TPSS run on zinc-blende cadmium(II) sulfide, (111) biaxial strain, ε = +3% finished: harmonic mean of the directional hole effective masses = 0.376 m_0, elastic strain energy = 13.23 meV/atom, average of the two in-plane principal stresses (tension taken as positive) = 2.649 GPa [lab value: unstrained CdS (wurtzite, zincblende): hole mass 0.8 m_e (300 K)]
r2SCAN+D4 run on HInO2 (Pmn21), biaxially strained by -3.6% in the (001) plane, cell otherwise fixed (remark: doubtful) finished: harmonic mean of the directional hole effective masses = 1.424 m_0
DFT-LDA run on ordered Zr0.25Ti0.75O2 (C2/m), at p = 6 GPa finished: harmonic mean of the directional hole effective masses = 2.362 m_0
mBJ run on Al3ScO6 (R3) (remark: doubtful) finished: harmonic mean of the directional hole effective masses = 1.305 m_0
GGA-PBEsol run on ordered Sn0.75Si0.25O2 (P2) (remark: doubtful) finished: harmonic mean of the directional hole effective masses = 2.267 m_0
PW91 run on ZrSiO4 (Cmmm), at 6 GPa finished: harmonic mean of the directional hole effective masses = 1.716 m_0
r2SCAN meta-GGA run on lanthanum aluminum oxide (Imma), (001) biaxial strain, ε = +2.4% (remark: doubtful) finished: harmonic mean of the directional hole effective masses = 1.655 m_0
DFT-LDA run on Y2ScInN4 (R3m) finished: harmonic mean of the directional hole effective masses = 0.422 m_0
DFT-LDA run on GaAlP2 (P3m1), -1.2% biaxial strain in the (11-20) plane finished: harmonic mean of the directional hole effective masses = 0.320 m_0, elastic strain energy = 3.376 meV/atom, average of the two in-plane principal stresses (tension taken as positive) = -2.288 GPa
LAK run on ZnCdSSe (P3m1), under uniaxial strain of +1.2% in the [0001] direction finished: harmonic mean of the directional hole effective masses = 0.429 m_0
GGA-PBEsol run on Al2YLaO6 (I-42m), under uniaxial strain of -1.5% in the [001] direction (remark: doubtful) finished: harmonic mean of the directional hole effective masses = 1.157 m_0
GGA-PBEsol run on zinc metagermanate (R3c), lattice parameters set to ZnSnO3 values (remark: doubtful: the gap is so narrow that the bands may be inverted) finished: harmonic mean of the directional hole effective masses = 2.212 m_0
DFT-LDA run on SbAlO3 (P4mm), at p = 1 GPa finished: harmonic mean of the directional hole effective masses = 0.410 m_0
GGA-PBE run on ZnLu2S4 (Fd-3m) finished: harmonic mean of the directional hole effective masses = 0.452 m_0, Voigt–Reuss–Hill shear modulus = 32.10 GPa, E_VRH = 83.56 GPa, elastic modulus C11 = 104.2 GPa, elastic modulus C12 = 53.07 GPa, elastic modulus C44 = 37.38 GPa
r2SCAN meta-GGA run on BaPbZr2O6 (Pmm2), +3% biaxial strain in the (001) plane (remark: doubtful) finished: harmonic mean of the directional hole effective masses = 1.688 m_0, elastic strain energy = 21.91 meV/atom
mBJ run on Be2RbBO3F2 (R32), under uniaxial strain of -1% in the [0001] direction finished: harmonic mean of the directional hole effective masses = 3.972 m_0